DFT results

## monoclinic CH7N7O4 in No. 7, at 1 GPa
LAK results
remark: doubtful
directionally averaged hole effective mass (harmonic mean): 4.225 m_0

## cubic LuLiCs2I6 in No. 225
GGA-PBEsol results
remark: doubtful
directionally averaged hole effective mass (harmonic mean): 0.805 m_0